Simulation summary

crystal; symmetry; case; theory; remark; result
Fe4MnO8Zn; F-43m; -; Meep, on r2SCAN+U with the gap of HSE06; -; "wire-grid extinction ratio (ER) at λ = 248 nm 15.2 dB; transmission of the wire grid at 248 nm 56 %"
AuCaIn2; Cmcm; (1 1 2) surface plane; r2SCAN+rVV10; -; specific surface energy 0.9 J/m2
In2O9Sc4; P-3c1; -; G0W0@r2SCAN; -; theoretical smallest direct gap from G₀W₀, neglecting the electron–hole interaction 5.89 eV
O8SnTi3; P2; -; r2SCAN+rVV10; -; "modulus of rigidity (G) 93 GPa; Young modulus 246 GPa"
Al3GdPd2; P6/mmm; -; r²SCAN; -; "modulus of rigidity (G) 68 GPa; Young modulus 172 GPa"
C2NiTi4; Cmcm; (1 3 0) surface plane, spin polarisation off; r²SCAN; -; electron work function 4.1 eV
zinc-blende CGe; F-43m; -; r²SCAN; -; magnetic moment per atom 0.0 Bohr magnetons per atom
Ag2Cu2O3; I41/amd; -; r2SCAN+U; -; magnetic moment per atom 0.0 Bohr magnetons per atom
CaO9Zr4; C2/m; -; r²SCAN; -; ΔH_f -3.6 eV per atom
SbSiTe3; R-3; -; r²SCAN; the doped crystal may be unstable; "r2SCAN λ_ep at 0.05 e⁻/atom doping 1.44; r2SCAN logarithmically averaged phonon energy ħω_log with 0.05 added electrons per atom 6.7 meV; T_c (anisotropic, r2SCAN, 0.05 e⁻/atom doping) 9.1 K; r2SCAN superconducting T_c for n-type doping of 0.05 electrons/atom 9.2 K"
Li6Sr5; Cmmm; -; r²SCAN; -; magnetic moment per atom 0.0 Bohr magnetons per atom
Li2Ni12Si7; P-6; -; r²SCAN; -; "imaginary part of the interband dielectric function averaged over 800–2500 nm 44.2; average C_abs/V of a small sphere in water (λ = 700–1350 nm) 4.7 μm² per μm³; average C_abs/V of a small sphere in water (λ = 400–700 nm) 17.6 μm² per μm³"